Calculated properties

Task: estimate the r²SCAN result for an O atom (neighbours Zn at 1.99 Å (which has 5 O), In at 2.03 Å (5 O), In at 2.05 Å (5 O); 1.57 Å from the defect) at an O vacancy (charge +1; the missing O was bonded to 3 In and 1 Ga; nearest metals In at 2.0 Å, In at 2.1 Å, In at 2.4 Å, Ga at 2.4 Å and Ga at 2.9 Å) in amorphous InGaZnO4 (remark: not checked against measurements; a learned potential made the glass; this form is never the stable one in HSE06).
Answer: one-third of the trace of the ¹⁷O hyperfine tensor -57.7 MHz, smallest-magnitude principal component of the oxygen-17 hyperfine interaction -46.4 MHz, principal ¹⁷O hyperfine coupling constant of intermediate magnitude -46.6 MHz and ¹⁷O hyperfine principal value (largest in magnitude) -80.2 MHz